Simulation summary

With MACE-MPA-0 (machine-learned potential), we obtain for MoCo2NiSi5 [Cm] (+1% uniaxial strain along [001]) a volume of 13.7 Å³/atom.

Calculations on Ta5Te2 [I4/mmm] with r2SCAN+D3(BJ) yield a volume of 21.0 Å³/atom.

Calculations on NbFe2 [Fd-3m] with DFT (LDA) (remark: doubtful) yield a volume of 12.1 Å³/atom.

Calculations on Ta3TiMn8In4 [Pm-3m] with DFT-PBEsol yield a volume of 14.3 Å³/atom.

With MACE-MPA-0 (machine-learned potential), we obtain for InAlBP3 [Imm2] a volume of 19.1 Å³/atom.

With DFT-PBEsol, we obtain for ZrMnPt2 [Pmmm] (remark: not the ground state) a volume of 15.4 Å³/atom.

With DFT-PBEsol, we obtain for Rh4CuAl3 [R-3m] (-0.5% uniaxial strain along [1-100]) a volume of 12.9 Å³/atom.

Calculations on La4SbP2Te [P2/m] with MS0 yield a volume of 30.7 Å³/atom.

Calculations on Mo2NiCuAl4 [Amm2] with r2SCAN+rVV10 yield a volume of 13.6 Å³/atom.

Calculations on ScZn3AlO6 [R3m] (at 4.5 GPa) with PET-OMat-S (machine-learned potential) yield a volume of 11.3 Å³/atom.

Calculations on Sr2NiPtO6 [P-3m1] with mBEEF yield a volume of 13.3 Å³/atom.

Calculations on Ta2Au3 [I4/mmm] with PET-OMAD-S (machine-learned potential) yield a volume of 17.0 Å³/atom.

Calculations on Cs2KVI6 [Fm-3m] with MACE-MPA-0 (machine-learned potential) yield a volume of 47.8 Å³/atom.

With TPSS, we obtain for MgHf2B6 [P6/mmm] a volume of 9.7 Å³/atom.

Calculations on GeBiSe [C2/m] with r2SCAN+D3(BJ) yield a volume of 29.6 Å³/atom.

Calculations on Mo3Mn5 [P4/mmm] with DFT (LDA) yield a volume of 12.2 Å³/atom.